Simulation summary

a-InGaZnO4 (cooling rate 3 K/ps), In atom (bonded to 4 O; to 5 O without the defect; 3.79 Å from the defect) at an O vacancy (charge 0; the missing O was bonded to 1 In, 1 Ga and 2 Zn; nearest metals Ga at 1.6 Å, Zn at 1.9 Å, Zn at 2.5 Å, In at 2.5 Å and Ga at 3.5 Å) by r2SCAN (remark: such values missed their lab check, which had only other elements; a learned potential made the glass) -> ¹¹⁵In NQCC (C_Q) 183 MHz, electric field gradient asymmetry parameter 0.19